First-principles data

| Formula | Case | observed | Method | Theoretical smallest direct gap [eV] |
|---|---|---|---|---|
| B4 magnesium monoxide(11-20) surface | 9.9 Å film | bulk MgO (Fm-3m): band gap = 7.8 eV (direct) | r²SCAN | 3.762 |